First-principles data

Compound  Space group  Case  Method  Remark  Result
ordered K0.5Li0.5CuCl2  I222  -  DFT-HSE06  -  calculated bandgap 3.71 eV
MnGa2O4  C2/m  (110) surface, 14.3 Å film  r²SCAN+rVV10  not the ground state  largest local magnetic moment (spin contribution) 4.361 Bohr magnetons
Fe5Ag4Ni  Pmmm  -  DFT-HSE06  -  calculated bandgap 0.00 eV
Mg6ZrSc7  Amm2  -  SOGGA11  -  volume 25.3 Å³ per atom
(001)-oriented Au3Ag2Zn2 surface  C2/m  film thickness 6.3 Å  DFT-HSE06  -  calculated bandgap 0.00 eV
SrCdAsI  R-3m  2D sheet, 2 layers thick  HSE12  -  calculated bandgap 1.68 eV
ordered BeSn0.5Ge0.5P2  I-4  -  DFT-r2SCAN  -  formation energy from the elements -0.30 eV/atom
NaP3O8  C2/m  -  N12  -  volume 11.4 Å³ per atom
(010)-oriented AlCu surface  P21/m  film thickness 6.0 Å  EAM (force field)  -  surface energy per unit area 1.26 J m-2
ordered Ga0.2Al0.8As0.4Sb0.6  I-4m2  -  DFT-PBEsol  -  polycrystalline transverse sound velocity 2.730 km/s; Debye temperature from elastic constants 303.3 K
SrMg6AlIn  P4mm  -  DFT-r2SCAN  -  volume 24.9 Å³ per atom
LaPdSn  Pnma  (001) surface, 11.9 Å film  PET-OMAD-S (machine-learned potential)  -  surface energy per unit area 1.14 J m-2